Q: What does r2SCAN+rVV10 give for a C adatom on Ir(111)?
A: The nearest-neighbor Ir distance at the lowest-energy site is 1.93 Å, the height h at the preferred adsorption site, above the top atom of the clean surface is 1.07 Å, the Bader charge at the most stable site is -0.48 e, the magnitude of the Hirshfeld atomic spin population N↑ − N↓ of the adatom at the minimum-energy site is 0.00 Bohr magnetons and the hcp versus fcc hollow energy difference, hcp minus fcc is -0.256 eV.

Q: What does hybrid DFT (HSE06) give for a scandium–vacancy defect pair (ScGa–VN) in hexagonal GaN (μ_tot(q = +1) = 0 μB, μ_tot(q = 0) = 1 μB) (remark: such energies were too low in their lab check)?
A: The E_abs for electron photoemission to the conduction band from q = 0 (vertical) is 1.19 eV and the E_em for hole capture at q = 0 (vertical, if radiative) is 2.03 eV.

Task: estimate the DFT (r2SCAN) result for an O atom (bonded to 2 In and 1 Zn; 3.16 Å from the defect) at interstitial H (charge +1; as a hydroxyl; nearest metals In at 2.4 Å, In at 2.5 Å, In at 2.6 Å, Ga at 3.1 Å and In at 3.1 Å) in amorphous InGaZnO_x (In/Ga/Zn molar ratio 3/1/1) (remark: not checked against measurements; a learned potential made the glass; without the cell's charged background, about 0.2 eV higher per unit of positive charge; with the core hole its sign may differ).
Answer: initial-state oxygen 1s core-electron binding energy minus its mean value in the film without defects 0.08 eV and O 1s BE shift (initial state only, same atom, defective minus pristine) 0.04 eV

Q: What does HSE06 (relaxed in HSE06) give for a peroxide-type STH defect (q = +2) in a-InGaZnO (In/Ga/Zn = 2/1/1) (on atoms within a few angstroms of one oxygen site at the valence band top, originally bonded to gallium at 1.94 Å, zinc at 1.95 Å and indium at 2.06 Å) (remark: a learned potential made the glass; not checked against measurements, and a related check on crystals missed; one site in one model)?
A: The effective electron–electron correlation energy U is -0.82 eV.

Task: estimate the r2SCAN+rVV10 result for a Cl atom (bonded to Hf of the surface; accepting an H bond from O) of reacted Si(nPr)Cl3 (split into C3H7Cl2Si (on Hf and O) and Cl (on Hf)) on OH-terminated m-HfO₂(1̄11) (terminal OH: 2.3 nm⁻², bridging OH: 2.3 nm⁻²) (adsorbed at a surface density of 0.76 × 10¹⁴ per cm²) (remark: other products may be lower).
Answer: Cl(adsorbate)-Hf(surface) bond distance 2.48 Å, H···A contact length of the accepted hydrogen bond (D = O) 2.31 Å and z coordinate relative to the highest non-hydrogen atom of the slab without adsorbate 0.9 Å

Task: estimate the HSE06 on r2SCAN geometries result for an O atom (bonded to 1 In and 2 Ga; 3.19 Å from the defect) at interstitial H (charge +1; as a hydroxyl; nearest metals Ga at 2.4 Å, Ga at 2.6 Å, In at 2.7 Å, In at 2.8 Å and In at 2.8 Å) in am-InGaZnO₄ (remark: such values missed their lab check; a learned potential made the glass; the sign means little, as η is near 1).
Answer: nuclear quadrupole coupling constant C_Q of ¹⁷O -4.15 MHz

Q: What does PBEsol + Landauer transport give for high-Σ asymmetric grain boundary in fcc Cu (Σ75, 52.2°, planes (3 4̄ 0)/(2 1̄1 10)) with interstitial O (MLIP stability rank 13/96 (rank 1 most stable), solute coverage 1.04 atoms/nm²) (remark: the same calculation in r2SCAN missed its lab check on pure metals' clean boundaries; may depend on the cell's size)?
A: The Δγ_GB (specific resistance change from the clean GB) is 0.11 fΩ m², the area-normalized resistance is 0.305 fΩ m², the mean electron reflection probability is 26.3 % and the G/A (Landauer) is 0.8620 ×10¹⁵ S/m².

Q: What does r2SCAN+rVV10 give for the etch step *Al + *NH2 + HF(g) → *Al-F + NH3(g) (HF turning NH2 into NH3) on AlN(0001) (top-layer Al sites: 75% Al-NH₂, 25% Al-NH₃) (lateral cell size: 1.00 nm²) (remark: not checked against measurements; the polar slab has an unscreened field)?
A: The reaction energy from separated reactants to separated products is -1.65 eV, the energy of reaction for the most favourable site examined, with reactants and products at infinite separation is -1.71 eV and the adsorbed product complex energy with respect to the isolated reactants is -0.52 eV.

Task: estimate the LAK on r2SCAN geometries result for an O atom (bonded to 3 Ga; 2.54 Å from the defect) at an O vacancy (charge +2; the missing O was bonded to 3 Ga; nearest metals Ga at 1.7 Å, Ga at 2.0 Å, Ga at 2.0 Å, Ga at 3.0 Å and Ga at 3.5 Å) in am-Ga₂O₃ (remark: such values missed their lab check; a learned potential made the glass; includes a lasting rearrangement of the glass).
Answer: nuclear quadrupole coupling constant C_Q of ¹⁷O 5.88 MHz

Q: What does HSE06-D3(BJ)//r2SCAN+rVV10 with a ωB97M-V cluster correction give for the reaction Si2H6(g) → SiH3* + SiH3* (dissociative adsorption) at the two atoms of one dimer (bare Si and bare Si) on H-covered silicon (001) surface with 2×1 periodicity, apart from the reaction site, containing one subsurface C atom just under the reaction site (2.36 nm² simulation cell) (remark: r2SCAN+rVV10 missed its lab check on barriers; a lower path may exist)?
A: The forward reaction barrier from the adsorbed state is 0.73 eV, the E_TS − E(separated reactants) is 0.11 eV, the activation energy of the reverse reaction is 2.92 eV and the energetic span of the reaction path (largest rise from any state to a later one) is 0.73 eV.

Task: estimate the ωB97X-D3(BJ) result for gaseous RuBr2(CO)3⁺ (doublet, cation of: dibromotricarbonylruthenium).
Answer: E_ZPE 0.766 eV

Q: What does harmonic transition-state theory on r2SCAN+rVV10//rev-vdW-DF2 give for CH₃NH(ads) → CH₃(ads) + NH(ads) on C49-TiSi₂(021) (Si termination, a < c < b) (remark: the same calculation in rev-vdW-DF2 missed its lab check on barriers)?
A: The lg(k_fwd/s⁻¹) at 200 °C is -11.2, the lg(k_fwd/s⁻¹) at 300 °C is -6.8, the lg(k_fwd/s⁻¹) at 400 °C is -3.7 and the common logarithm of the rate constant of the back reaction in s⁻¹ per site, at 300 °C and unit coverages is -13.8.